Computed values

optB86b-vdW on r2SCAN geometries predicts that Bi diffusing by the vacancy mechanism in titanium carbide [Fm-3m] (replacing titanium, with a titanium-site vacancy as its partner) (remark: not checked against measurements; a lower path may be missing; activation energies built on it missed their lab check) has a migration barrier (in all three dimensions) of 5.62 eV and a top of the highest hop in which the guest moves (above the lowest guest-vacancy pair) of 5.62 eV.